| Compound | Space group | System | Method | Remark | Result |
|---|---|---|---|---|---|
| surface reaction Al(C2H5)3Cl* → Al(C2H5)2Cl* + C2H5* on θ-phase CuAl2(101) (Al/Cu termination) | - | - | RPBE//rev-vdW-DF2 | an earlier saddle may be higher; only an estimate, as no saddle converged | intrinsic activation energy of the surface step, from the adsorbed reactant 0.05 eV |
| OH-terminated m-ZrO2(-111) (4.5 bridging OH nm⁻²) | - | Ru atom (bonded to 7 C) of intact adsorbed tricarbonyl(1,3-cyclohexadiene)ruthenium, at a coverage of 0.75/nm² | r²SCAN ΔSCF on r²SCAN+rVV10 geometries | its lab check passed, but had no case like this; its calibration, in a metal, may not carry over; less sure for a transition metal in a compound | binding energy Eb of the ruthenium 3d5/2 level with respect to the vacuum level of the surface without adsorbates (calibrated to one measured line) 286.97 eV |
| elementary step MoF6* → MoF5* + F* on B-covered Mo(110) with 23.2 preadsorbed B atoms per nm² | - | surface cell area 1.12 nm² | rev-vdW-DF2 | this method puts whole depositions too far uphill; a ligand has nearly left the adsorbed molecule | ΔE_rxn (species adsorbed separately) -1.71 eV |
| clean Rh(111) single-crystal surface | - | ordered monolayer of the carboxylic acid C7H5F9O2 (R-COOH → RCOO* + ½ H2, R = 1H,1H,2H,2H-perfluorohexyl) | BEEF-vdW on rev-vdW-DF2 geometries | this kind of calculation missed its lab check | most favourable monolayer density in terms of energy per molecule (of 2.3, 2.68 and 3.22) 2.68 molecules/nm² |
| Ge-I | - | carbon on a lattice site adjacent to bismuth on a lattice site, M_tot = 1 μ_B at q = 0, M_tot = 0 μ_B at q = -1 | DD-r²SCAN | - | trap level Et − Ev (0/-1) 0.62 eV; trap depth Ec − Et (0/-1) 0.08 eV |
| zinc blende InP | F-43m, #216 | phosphorus on the indium site, charge 0, C3v symmetry, local vibrational mode: the 4th highest of 6, mostly of atoms other than the defect's P, 2-fold degenerate, in a phonon gap | r2SCAN meta-GGA | its lab check passed, but had no case like this | harmonic frequency 267 cm⁻¹ |
| Al2O3/As-terminated In0.5Ga0.5As(001) | - | O vacancy (charge 0; 1.0 Å into the amorphous Al2O3 from the interface; nearest its centre are As at 1.1 Å, Al at 1.8 Å and Al at 2.1 Å) in a stack | PBEsol on HSE06 geometries | atoms' shifts narrowly missed their lab check; one small model of the interface; the alloy is an ordered stand-in; includes a wider rearrangement of the stack | initial-state contribution to the defect-induced O 1s binding-energy shift of an atom 2.8 Å from the defect's center -0.28 eV; initial-state contribution to the defect-induced O 1s binding-energy shift of an atom 3.1 Å from the defect's center -1.82 eV; initial-state contribution to the defect-induced Al 2p binding-energy shift of an atom 3.1 Å from the defect's center -0.11 eV; initial-state contribution to the defect-induced O 1s binding-energy shift of an atom 3.2 Å from the defect's center -0.38 eV; initial-state contribution to the defect-induced O 1s binding-energy shift of an atom 3.3 Å from the defect's center -0.22 eV; initial-state contribution to the defect-induced In 3d binding-energy shift of an atom 3.5 Å from the defect's center 0.16 eV |
| hydroxylated α-Al2O3(0001), with 15.3 bridging OH per nm² | - | reaction O-H* + InEt3 → O-InEt2* + C2H6 (first ligand exchange), 1.37 nm² cell | HSE06-D3(BJ)//r²SCAN+rVV10 | not checked against measurements | reactant Ead (negative for exothermic adsorption) -1.52 eV; reaction energy after byproduct desorption, relative to the separated reactants -1.89 eV; energy of reaction with all products still adsorbed, relative to the isolated reactants -2.20 eV; ΔE_des (gaseous product) 0.31 eV |
| AlN(10-10), with one NH2 on each top Al and one H on each top N | - | reaction N-H* + N-Ti(NH2)3* → (N)2Ti(NH2)2* + NH3 (condensation; following N-H* + TiCl4 → N-TiCl3* + HCl and then N-TiCl3* + NH3 → N-TiCl2(NH2)* + HCl and then N-TiCl2(NH2)* + NH3 → N-TiCl(NH2)2* + HCl and then N-TiCl(NH2)2* + NH3 → N-Ti(NH2)3* + HCl; the grafted Ti is bonded to one NH and one NH2 of the surface), 0.93 nm² cell | HSE06-D3(BJ)//r²SCAN+rVV10 | not checked against measurements | energy barrier 0.39 eV; reverse barrier from the adsorbed products 0.49 eV |
| gaseous BFI | - | name: fluoroiodoboron | binary-encounter-Bethe (BEB) theory on G0W0 levels//ωB97X-D3(BJ) | not checked against measurements | electron energy E_max at peak ionization cross section 65 eV |
| 4H-SiC(11-20) (rest of the surface covered with H) | - | reaction F* + H* → HF(g) (recombinative desorption) at two bonded surface atoms (Si-F and C-H), 1.07 nm² supercell | r²SCAN+rVV10 | this method missed its lab check on barriers | energy barrier 3.98 eV; reverse barrier from the adsorbed products 0.05 eV; overall activation energy (maximum energy increase from any state to any later state, including desorption) 4.56 eV |
| α-PbO2-type TiO2 co-doped with 1 In on Ti sites and 1 F on O sites in 16 formula units | - | stress-free P1 structure, lowest-energy arrangement identified | HSE06 on r²SCAN+rVV10 geometries | not checked against measurements; the α-PbO2-type cell's phonons weren't tested | theoretical energy gap 4.2 eV |
| [Ir(C3H4N2)(OH)(H2O)4]²⁺(aq) | - | octahedral, singlet, ligand bound by 1 ring N, protonated at ring N; ligand, in any protonation state: pyrazole | B3LYP-D4/C-PCM with no outer waters | - | O–H distance for the bond involving the most positive hydrogen atom 0.975 angstrom; ZPVE 501.5 kJ mol⁻¹; number of atoms coordinated to Ir 6 |
| low-density a-InGaZnO4 (ρ = 5.53 g/cm³) | - | O atom (bonded to 2 In, 1 Ga and 1 Zn; 2.85 Å from the defect) at interstitial H (charge -1; as H on metal; nearest metals Ga at 1.5 Å, Ga at 2.7 Å, Ga at 2.8 Å, Ga at 3.2 Å and Zn at 3.3 Å) | r2SCAN meta-GGA | not checked against measurements; a learned potential made the glass; usually not the lowest form at this charge; includes a lasting rearrangement of the glass; without the cell's charged background, about 0.2 eV higher per unit of positive charge; with the core hole its sign may differ | O 1s BE shift (initial state only) vs. mean O BE of the defect-free film 0.24 eV; initial-state contribution to the O 1s binding energy shift, referenced to the same atom with no defect present 0.00 eV |
| GaN(10-10) slab with each top Ga terminated by a single NH2 and each top N by a single H | - | Ga atom (in CH5GaN; bonded to N and C, and to 2 N of the surface) of the adsorbed product of the step N-GaMe2* + NH3 → N-GaMe(NH2)* + CH4 (earlier: GaMe3 binds at N-H and loses Me as CH4), at a coverage of 1.01/nm² | r²SCAN ΔSCF on r²SCAN+rVV10 geometries | its lab check passed, but had no case like this; its calibration, in a metal, may not carry over; the product may have lower forms | binding energy Eb of the gallium 2p3/2 level with respect to the vacuum level of the surface without adsorbates (calibrated to one measured line) 1121.09 eV |
| β-Si3N4 | P63/m | C on N's site next to C on Si's site, in its lowest form at each charge | DD-r²SCAN | not checked against measurements | V_rel (q = 0) -7.2 Å3 |
| additional O atom in a-Cu50Zr50 | - | average of cells, highest saddle of the minimax percolating path | r2SCAN meta-GGA | a learned potential made the glass | distance from O to the nearest host atom 2.04 angstrom; coordination of O 4 |
| BN | F-43m, #216 | chromium dopant on a boron site, charge -2, spin 5/2, about Td symmetry, nucleus: N with 4 B at 1.55 to 1.59 Å, 3.0 Å from the atom with the most spin, mean of 12 alike | r²SCAN on HSE06 geometries | - | ¹⁴N nuclear quadrupole coupling constant -0.17 MHz; net spin within the atom's Voronoi cell 0.014 electrons |
| intermediate in the aqueous cleavage of the B-O bond of B(OH)2-OSi(OH)3 (a cluster model of borosilicate glass) by H3PO4 | - | no further explicit waters, etchant at 1 mol/L, associative path; at this point: adduct | B3LYP-D4/C-PCM | - | d(B–O) for the bond to the leaving group 1.655 angstrom |
| gaseous AlMe2(iPr-amd) | - | name: (N,N'-diisopropylacetamidinato)dimethylaluminium | binary-encounter-Bethe (BEB) theory on Hartree-Fock orbitals with an ωB97M-V threshold | this method missed its lab check | peak value of the total electron ionisation cross-section Q_ion 32.6 Å² |
| SiCH3 adsorbed on the Si-terminated HfSi(210) surface (b < c < a) | - | - | RPBE//rev-vdW-DF2 | the same calculation in rev-vdW-DF2 missed its lab check | formation energy referenced to gas-phase CH4, SiH4 and H2 0.80 eV |
| pristine MgO(100) | - | ordered monolayer of the thiol C6H6S (R-SH → RS* + H*, R = phenyl, H* on a surface anion), molecular coverage 4.55 nm⁻², 2 per periodic cell | BEEF-vdW on rev-vdW-DF2 geometries | not checked against measurements; protons moved, so the layer isn't quite the equation's product | monolayer formation energy per molecule from the uncoated substrate and the vapor (negative values favorable) -0.50 eV |
| superlattice of alternating (110) layers of perovskite SrTiO3 and SrZrO3 | - | period of 2 + 2 cation planes, relaxed to zero stress | HSE06 on r²SCAN+rVV10 geometries | not checked against measurements | energy with respect to 0.5 SrTiO3 + 0.5 SrZrO3 in their perovskite phases 78.9 meV per formula unit |
| a bilayer of ZrSSe (S-Zr-Se from the bottom) on SnSe2 midway between AbC AbC and AbC BcA stacking | - | sites lettered from the bottom, anions in capitals, strained to a common lattice | optB86b-vdW | not checked against measurements | potential step (top vacuum minus bottom vacuum) -61.5 mV |